At the r2SCAN level, Au3VSe4 [P-43m] (ε_biax = +0.75% in the (110) plane) shows a volume of 27 Å³/atom.